Compound; System; Method; Remark; Result
gas-phase reaction AlCl2(OMe) → AlHCl2 + HCHO; -; ωB97M-V//PBE0-D3(BJ); not checked against measurements; "reaction enthalpy at 298 K 211.6 kJ/mol; Gibbs energy of reaction at 298 K and 1 bar 169 kJ/mol; Gibbs energy of reaction at 500 K and 1 bar 138 kJ/mol; Gibbs energy of reaction at 700 K and 1 bar 107 kJ/mol"
gas-phase reaction SnCl3(NHEt) → SnHCl3 + HN=CHMe; -; CCSD(T)//PBE0-D3(BJ); not checked against measurements; reaction enthalpy at 298 K 96.2 kJ/mol
gas-phase reaction SiH3(nBu) → SiH4 + C4H8; C4H8: 1-butene; PBE0-D3(BJ); not checked against measurements; "reaction enthalpy at 298 K 126.0 kJ/mol; reaction entropy at 298 K and 1 bar 139 J/(mol K)"
the gas-phase oxidative addition Ru(PhEt) + H2O → RuH(PhEt)(OH); PhEt: ethylbenzene; PBE0-D3(BJ)//ωB97X-D3(BJ) (ωB97X-V for some structures); the same calculation in ωB97M-V missed its lab check on transition metals' reaction enthalpies; reaction enthalpy at 298 K -150.9 kJ/mol
abstraction reaction SiH2I2 + CH3 → SiH2I + CH3I in the gas phase; -; PW6B95-D3(BJ)//ωB97X-D3(BJ); -; reaction enthalpy at 298 K 61.7 kJ/mol
the gas-phase reaction V(vinyl)4 → VH(vinyl)3 + C2H2; -; r²SCAN-D4//PBE0-D3(BJ); not checked against measurements; reaction enthalpy at 298 K 184.5 kJ/mol
the gas-phase reaction Al(CH3)Cl2 → Al(CH3)Cl + Cl; -; ωB97M(2)//PBE0-D3(BJ); not checked against measurements; reaction enthalpy at 298 K 496.5 kJ/mol
gas-phase reaction Te(NEt2)2 → TeH(NEt2) + EtN=CHMe; -; ωB97M-V//PBE0-D3(BJ); not checked against measurements; "reaction enthalpy at 298 K 46.5 kJ/mol; Gibbs energy of reaction at 298 K and 1 bar -13 kJ/mol; Gibbs energy of reaction at 500 K and 1 bar -56 kJ/mol; Gibbs energy of reaction at 700 K and 1 bar -100 kJ/mol"
gas-phase reaction In(nBu)Cl2 → InHCl2 + C4H8; C4H8: 1-butene; PBE0-D3(BJ); not checked against measurements; "reaction enthalpy at 298 K 121.3 kJ/mol; reaction entropy at 298 K and 1 bar 159 J/(mol K)"
the gas-phase reaction IrHF5 → IrF4 + HF; -; ωB97M-V//PBE0-D3(BJ) in PySCF; not checked against measurements; reaction enthalpy at 298 K -217.5 kJ/mol
the gas-phase protolysis MoOCl4 + (CH3)3CNH2 → MoO((CH3)3CNH)Cl3 + HCl; -; r²SCAN-D4//ωB97X-D3(BJ); the same calculation in ωB97M-V missed its lab check on transition metals' reaction enthalpies; reaction enthalpy at 298 K -20.3 kJ/mol
the gas-phase abstraction RhCl(PF3)2 + CH3 → Rh(PF3)2 + CH3Cl; -; PW6B95-D3(BJ)//ωB97X-D3(BJ); the same calculation in ωB97M-V missed its lab check on transition metals' reaction enthalpies; reaction enthalpy at 298 K -4.2 kJ/mol
vapor-phase conversion of MoO2Br2 and Al(CH3)3 into MoO2(CH3)Br and Al(CH3)2Br by exchange of ligands; -; CCSD(T)//ωB97X-D3(BJ); not checked against measurements; reaction enthalpy at 298 K -43.7 kJ/mol
gas-phase reaction Pb(NEt2)4 → PbH(NEt2)3 + EtN=CHMe; -; ωB97M(2)//PBE0-D3(BJ); not checked against measurements; reaction enthalpy at 298 K 60.4 kJ/mol
gas-phase reaction Sr(NEtMe)2 → Sr(NHMe)(NEtMe) + C2H4; -; CCSD(T)//PBE0-D3(BJ); not checked against measurements; reaction enthalpy at 298 K 87.4 kJ/mol
gas-phase reaction Rh(acac)(cod) → Rh(acac) + cod; acac: acetylacetonate, cod: 1,5-cyclooctadiene; PBE0-D3(BJ); "not checked against measurements; a ground state's spin is unsure"; "reaction enthalpy at 298 K 370.4 kJ/mol; reaction entropy at 298 K and 1 bar 214 J/(mol K)"
abstraction reaction SiH3N(CH3)2 + H → SiH3N(CH2)(CH3) + H2 in the gas phase; -; PW6B95-D3(BJ)//ωB97X-D3(BJ); -; reaction enthalpy at 298 K -54.6 kJ/mol
gas-phase reaction HF + Si(O)(OSiH3)2 → SiF(OH)(OSiH3)2; "second reactant: a molecular model of a silanone, which is an Si=O; surface modeled: silica"; ωB97M-V//ωB97X-D3(BJ); not checked against measurements; "reaction enthalpy at 298 K -338.8 kJ/mol; Gibbs energy of reaction at 100 °C and 1 bar -291.6 kJ/mol; Gibbs energy of reaction at 200 °C and 1 bar -278.7 kJ/mol; Gibbs energy of reaction at 300 °C and 1 bar -265.8 kJ/mol; Gibbs energy of reaction at 400 °C and 1 bar -252.9 kJ/mol"
gas-phase reaction Be(OMe)2 → BeH(OMe) + HCHO; -; CCSD(T)//PBE0-D3(BJ); not checked against measurements; reaction enthalpy at 298 K 219.2 kJ/mol
gas-phase reaction RhBr3 + SiH4 → RhHBr2 + SiH3Br; -; r²SCAN-D4//PBE0-D3(BJ); "not checked against measurements; a ground state's spin is unsure"; reaction enthalpy at 298 K -42.7 kJ/mol
gas-phase reaction GeMe3(iPr) → GeHMe3 + propene; -; ωB97M-V//PBE0-D3(BJ); not checked against measurements; "reaction enthalpy at 298 K 103.9 kJ/mol; Gibbs energy of reaction at 298 K and 1 bar 55 kJ/mol; Gibbs energy of reaction at 500 K and 1 bar 21 kJ/mol; Gibbs energy of reaction at 700 K and 1 bar -13 kJ/mol"
gas-phase reaction SbEt3 + HF → SbEt2F + C2H6; -; CCSD(T)//PBE0-D3(BJ); not checked against measurements; reaction enthalpy at 298 K -69.4 kJ/mol
the gas-phase reaction Pd(acac)2 + HF → PdF(acac) + Hacac; acac: acetylacetonato; PBE0-D3(BJ); not checked against measurements; "reaction enthalpy at 298 K 151.2 kJ/mol; reaction entropy at 298 K and 1 bar 76 J/(mol K)"
gas-phase reaction HfCl4 + SiH3OH → Hf(OSiH3)Cl3 + HCl; "second reactant: a molecular model of a lone silanol, in its smallest model; surface modeled: silica"; r²SCAN-D4//ωB97X-D3(BJ); not checked against measurements; reaction enthalpy at 298 K -12.0 kJ/mol
the gas-phase reaction CHCCHCHCCH → CHCCCCCH + H2; -; optB88-vdW//PBE0-D3(BJ); not checked against measurements; reaction enthalpy at 298 K 132.6 kJ/mol
vapor-phase conversion of TiI4 and SiH(CH3)3 into TiHI3 and SiI(CH3)3 by exchange of ligands; -; ωB97M-V//ωB97X-D3(BJ); not checked against measurements; "reaction enthalpy at 298 K 55.2 kJ/mol; Gibbs energy of reaction at 100 °C and 1 bar 45.5 kJ/mol; Gibbs energy of reaction at 200 °C and 1 bar 42.1 kJ/mol; Gibbs energy of reaction at 300 °C and 1 bar 38.5 kJ/mol; Gibbs energy of reaction at 400 °C and 1 bar 34.7 kJ/mol"
gas-phase reaction Al(CH3CH(CH2)CH3)2(CH2CHCH2) → Al(CH3CH(CH2)CH3)2 + CH2CHCH2; -; optB88-vdW//PBE0-D3(BJ); not checked against measurements; reaction enthalpy at 298 K 267.4 kJ/mol
the gas-phase reaction AlH(CH3)Cl → Al(CH3)Cl + H; -; optB88-vdW//PBE0-D3(BJ); not checked against measurements; reaction enthalpy at 298 K 340.7 kJ/mol
the gas-phase reaction Ca(OMe)2 → CaH(OMe) + HCHO; -; ωB97M-V//PBE0-D3(BJ); not checked against measurements; "reaction enthalpy at 298 K 241.4 kJ/mol; Gibbs energy of reaction at 298 K and 1 bar 194 kJ/mol; Gibbs energy of reaction at 500 K and 1 bar 160 kJ/mol; Gibbs energy of reaction at 700 K and 1 bar 126 kJ/mol"
gas-phase oxidative addition CoCp(CO) + CH3OH → CoH(CH3O)Cp(CO); -; PBE0-D3(BJ)//ωB97X-D3(BJ); the same calculation in ωB97M-V missed its lab check on transition metals' reaction enthalpies; reaction enthalpy at 298 K 58.6 kJ/mol
the gas-phase insertion Ga(CH3)3 + SiF2 → Ga(SiF2CH3)(CH3)2; -; CCSD(T)//ωB97X-D3(BJ); -; reaction enthalpy at 298 K -153.2 kJ/mol
vapor-phase conversion of NbI5 and AlH(CH3)2 into NbHI4 and Al(CH3)2I by exchange of ligands; -; PBE0-D3(BJ)//ωB97X-D3(BJ); not checked against measurements; reaction enthalpy at 298 K -78.1 kJ/mol